Computed values

Pr2ReC2 (Pnma) by r²SCAN => density 8.71 g/cm³, energy above competing phases -44 meV/atom, states at Fermi level 0.37 per eV per atom
tetragonal BaSnTe$_4$Tl$_2$ (I$\bar{4}$2m) by r²SCAN+rVV10 => density 6.95 g/cm³, energy above competing phases 0 meV/atom, cohesive energy 3.32 eV/atom
cubic Ga$_3$La$_3$O$_{12}$Sc$_2$ (Ia$\bar{3}$d) by r²SCAN => density 5.67 g/cm³, energy above competing phases -36 meV/atom, cohesive energy 6.35 eV/atom
monoclinic AsF$_2$Ni$_4$O$_8$P (P2$_1$/c) by r²SCAN+U => density 4.73 g/cm³
monoclinic LaO$_4$Y (Cm) by r²SCAN => density 5.71 g/cm³, energy above competing phases 28 meV/atom, cohesive energy 6.39 eV/atom
TiMo3N4 (P-6m2) by r²SCAN => density 8.20 g/cm³, cohesive energy 5.94 eV/atom, states at Fermi level 0.33 per eV per atom
FeTi2NbO8 (Amm2) by r²SCAN+U => density 4.77 g/cm³, energy above competing phases 23 meV/atom
rhombohedral BiC$_4$Li$_4$ (R$\bar{3}$m) by PBEsol => density 3.53 g/cm³, energy above competing phases 69 meV/atom, states at Fermi level 0.18 per eV per atom
Nb2Ni (P42/mnm) by r²SCAN => density 8.76 g/cm³, energy above competing phases 50 meV/atom, cohesive energy 5.96 eV/atom, states at Fermi level 0.89 per eV per atom
tetragonal HfN$_2$Sc (P4/nmm) by r²SCAN => density 9.12 g/cm³, energy above competing phases 18 meV/atom, cohesive energy 7.08 eV/atom, states at Fermi level 0.22 per eV per atom
monoclinic O$_9$ScV$_3$ (C2/c) by r²SCAN+rVV10 => density 2.73 g/cm³, energy above competing phases 21 meV/atom, cohesive energy 6.21 eV/atom
tetragonal AgAl$_4$Ge$_2$Na$_2$ (I4/mmm) by r²SCAN => density 3.73 g/cm³, energy above competing phases 4 meV/atom, cohesive energy 3.20 eV/atom, states at Fermi level 0.12 per eV per atom
rhombohedral GaGeSe (R$\bar{3}$m) by r²SCAN+D4 => density 5.07 g/cm³, energy above competing phases 8 meV/atom
MgSc2Zr2N5 (Immm) by r²SCAN => density 5.30 g/cm³, energy above competing phases 1 meV/atom, cohesive energy 6.44 eV/atom, states at Fermi level 0.13 per eV per atom
BeB2S4 (Pc) by r²SCAN => density 2.65 g/cm³, energy above competing phases 37 meV/atom, cohesive energy 4.65 eV/atom
monoclinic GaN$_2$OP (P2$_1$) by r²SCAN => density 3.86 g/cm³, energy above competing phases -71 meV/atom, cohesive energy 4.86 eV/atom